Calculated properties

Tl2PtBr2Cl4 (No. 139); PET-OMAD-S (machine-learned potential); highest zone-centre vibration of the computed cell 335.2 cm⁻¹
wurtzite Si0.5Ge0.5; DFT-PBEsol; highest zone-centre vibration of the computed cell 403.7 cm⁻¹; energy of mixing from Si and Ge in the P63/mmc structure 15.35 meV/atom
Sc2SiO2 (No. 139); MACE-MPA-0 (machine-learned potential); highest zone-centre vibration of the computed cell 655.1 cm⁻¹
La2SeSPo (No. 8); DFT-r2SCAN; highest zone-centre vibration of the computed cell 238.8 cm⁻¹; energy of mixing from La2S2Po and La2Se2Po in the P-3m1 structure 13.67 meV/atom
ordered AgAuTe0.5Se0.5 (No. 35); vdW-DF3-opt1; highest zone-centre vibration of the computed cell 217.7 cm⁻¹
ordered Zn0.5Cd0.5Se (No. 65); DFT-HSE06; highest zone-centre vibration of the computed cell 216.1 cm⁻¹; energy of mixing from CdSe and ZnSe in the P42/mnm structure 8.993 meV/atom
ordered Sr0.75Ca0.25O (No. 221); DFT-PBEsol; highest zone-centre vibration of the computed cell 336.4 cm⁻¹; energy of mixing from SrO and CaO in the Fm-3m structure 34.47 meV/atom
Y2CSe (No. 166); SevenNet-l3i5 (machine-learned potential); highest zone-centre vibration of the computed cell 400.0 cm⁻¹
Rb2NbF4 (Fmmm); PET-OMat-S (machine-learned potential); highest zone-centre vibration of the computed cell 494.4 cm⁻¹
Mg3HfZr2Ir3In3 (Imm2); DFT-r2SCAN; highest zone-centre vibration of the computed cell 312.9 cm⁻¹; energy of mixing from MgZrIrIn and MgHfIrIn in the F-43m structure -0.438 meV/atom
CaMgGe (No. 129); DFT-HSE06; highest zone-centre vibration of the computed cell 306.4 cm⁻¹
Rb4H2O2BrCl (No. 6); r2SCAN+D3(BJ)-ATM; highest zone-centre vibration of the computed cell 3770 cm⁻¹; energy of mixing from Rb2HOBr and Rb2HOCl in the P21/m structure 2.323 meV/atom
InVO4 (I41/amd); DFT-r2SCAN; highest zone-centre vibration of the computed cell 927.3 cm⁻¹
Li3Zr3PdPt2Ga3 (No. 44); r2SCAN+D3(BJ)-ATM; highest zone-centre vibration of the computed cell 407.7 cm⁻¹; energy of mixing from LiZrPtGa and LiZrPdGa in the F-43m structure 0.390 meV/atom
Te2AsPCl2 (Pm); r2SCAN+D3(BJ); highest zone-centre vibration of the computed cell 331.5 cm⁻¹; energy of mixing from TeAsCl and TePCl in the P3m1 structure -7.425 meV/atom
YO2 (Amm2); MACE-MPA-0 (machine-learned potential); highest zone-centre vibration of the computed cell 758.6 cm⁻¹